DFT results

Crystal, Symmetry, Functional, Calculated band gap [eV]
C22H16CoN14S2, P-1, HSE06, 3.46
TaYbH7, P2_1/m, HSE06, 1.15